Computed values

| crystal | symmetry | case | functional | result |
|---|---|---|---|---|
| corundum-type Mg4Nb2O9(10-10) | - | outermost layer Mg2O2, subsurface O | DFT-r2SCAN | change in distance of the outermost O atoms from the slab midplane on relaxation 0.01 Å; change in distance of the outermost Mg atoms from the slab midplane on relaxation -0.27 Å |
| Ag2 B2 S3 Se1(30-1) | C2 | outermost layer S, subsurface Ag2B2SeS | DFT-r2SCAN | change in distance of the outermost S atoms from the slab midplane on relaxation 0.28 Å |
| GdIn3 intermetallic | Pm-3m | (110) facet, outermost layer half a plane of In, subsurface GdIn | DFT-r2SCAN | change in distance of the outermost In atoms from the slab midplane on relaxation -0.13 Å |
| As1 Sb2 Se2(20-1) | C2/m | outermost layer Sb, subsurface SbAsSe | r2SCAN+rVV10 | change in distance of the outermost Sb atoms from the slab midplane on relaxation -0.09 Å |
| Zr3TiO (zirconium titanium oxide) | Pm-3m | (111) facet, outermost layer half a plane of O, subsurface Zr3Ti | DFT-r2SCAN | change in distance of the outermost O atoms from the slab midplane on relaxation -0.28 Å |
| K3NpO4(OH)2·2H2O(010) | P21/c | outermost layer H, subsurface KO | DFT-r2SCAN | change in distance of the outermost H atoms from the slab midplane on relaxation 0.08 Å |
| Rb2AgNbS4 (rubidium silver niobium sulfide) | Fddd | (001) facet, outermost layer Rb, subsurface 2 S | r2SCAN+rVV10 | change in distance of the outermost Rb atoms from the slab midplane on relaxation -0.08 Å |
| SrCu3O4 (strontium copper oxide) | Cmmm | (001) facet, outermost layer half a plane of Sr, subsurface Cu3O4 | DFT-r2SCAN | change in distance of the outermost Sr atoms from the slab midplane on relaxation -0.23 Å |
| VIr3 intermetallic | Pm-3m | (110) facet, outermost layer half a plane of Ir, subsurface VIr | DFT-r2SCAN | change in distance of the outermost Ir atoms from the slab midplane on relaxation -0.16 Å |
| AgCoTe4 (silver cobalt telluride) | C2/m | (20-1) facet, outermost layer half a plane of Ag, subsurface Te | r2SCAN+rVV10 | change in distance of the outermost Ag atoms from the slab midplane on relaxation -0.10 Å |
| Ir3Si2 (iridium silicide) | P-3m1 | (01-11) facet, outermost layer Si, subsurface 3 Ir | DFT-r2SCAN | change in distance of the outermost Si atoms from the slab midplane on relaxation -0.20 Å |
| Ba2FeO4 (barium iron oxide) | P21/c | (001) facet, outermost layer Ba, subsurface O | r2SCAN+U | change in distance of the outermost Ba atoms from the slab midplane on relaxation -0.12 Å |
| Ta6Mo5Mn intermetallic | Immm | (001) facet, outermost layer Ta2Mo2, subsurface Ta2MoMn | DFT-r2SCAN | change in distance of the outermost Ta atoms from the slab midplane on relaxation -0.13 Å; change in distance of the outermost Mo atoms from the slab midplane on relaxation -0.05 Å |
| As1 Bi1 Co1 O5(010) | P-1 | outermost layer half a plane of O, subsurface Co | r2SCAN+U | change in distance of the outermost O atoms from the slab midplane on relaxation 0.06 Å |
| HgP2 (mercury phosphide) | P63/mmc | (0001) facet, outermost layer half a plane of Hg, subsurface P | r2SCAN+rVV10 | change in distance of the outermost Hg atoms from the slab midplane on relaxation -0.05 Å |
| FeI2 (iron iodide) | C2/m | (11-1) facet, outermost layer I, subsurface Fe | r2SCAN+U+rVV10 | change in distance of the outermost I atoms from the slab midplane on relaxation 0.28 Å |
| Al9 B1 Ca1 O18 Zr1(11-20) | P63/m | outermost layer half a plane of Ca2Zr2B2, subsurface O | DFT-r2SCAN | change in distance of the outermost Ca atoms from the slab midplane on relaxation -0.11 Å; change in distance of the outermost Zr atoms from the slab midplane on relaxation -0.37 Å; change in distance of the outermost B atoms from the slab midplane on relaxation 0.02 Å |
| AgCu2TaS4 (silver copper tantalum sulfide) | P-42m | (101) facet, outermost layer half a plane of AgCu, subsurface S | DFT-r2SCAN | change in distance of the outermost Cu atoms from the slab midplane on relaxation -0.29 Å; change in distance of the outermost Ag atoms from the slab midplane on relaxation -1.98 Å |
| mullite-type PbAlO(BO3) | - | (101) facet, outermost layer O, subsurface B, Pb, 2 O, Pb and O | DFT-r2SCAN | change in distance of the outermost O atoms from the slab midplane on relaxation -0.93 Å |